Calculated properties

AlTa3C2 (10-17) surface (space group No. 160) by r2SCAN => surface energy γ 2.20 J/m²
InLaS2 (0001) surface (space group No. 166) by r2SCAN+rVV10 => surface energy γ 0.22 J/m²
Al2AuPd (111) surface (space group No. 225) by r2SCAN => surface energy γ 1.23 J/m²
Sn4AlCsGe (101) surface (space group No. 119) by r2SCAN => surface energy γ 0.43 J/m²
AuSi2P3 (space group Cc), (11-1) surface by r2SCAN+rVV10 => surface energy γ 0.86 J/m²
BiPtRh3Y4Te3 (11-23) surface (space group No. 160) by r2SCAN+rVV10 => surface energy γ 1.31 J/m²
CdBeSi2P4 (103) surface (space group No. 82) by r2SCAN (remark: may be polar) => surface energy γ 0.99 J/m²
thallium(I) nitrate-III (110) surface (space group No. 62) by r2SCAN => surface energy γ 0.15 J/m²
InGa3N4 (space group I-42m), (110) surface by r2SCAN => surface energy γ 1.84 J/m²
IrBe2 (space group I4/mmm), (001) surface by r2SCAN => surface energy γ 1.24 J/m²
CuB3SeS3 (space group C2/m), (001) surface by r2SCAN => surface energy γ 0.31 J/m²
NiAs-type MnSe (space group P63/mmc), (11-24) surface by r2SCAN => surface energy γ 0.56 J/m²
Al5BO5 (space group P3), (10-11) surface by r2SCAN (remark: may be polar) => surface energy γ 1.59 J/m²
Os3PaB (11-20) surface (space group No. 187) by r2SCAN+rVV10 => surface energy γ 2.04 J/m²
tetraphosphorus hexasulfide (P4S6) (space group No. 14), (100) surface plane by r2SCAN+rVV10 => surface energy γ 0.14 J/m²
Au2AgPd2 (311) surface (space group No. 65) by r2SCAN => surface energy γ 1.29 J/m²